Formula  Space group  Method  Remark  Mixing energy relative to BiSb3Se2Te4 and BiSc3Se2Te4 in the P1 structure [meV/atom]
BiSc2SbSe2Te4  Pm, monoclinic  HSE  doubtful: it includes the strain energy of another functional's geometry  15.42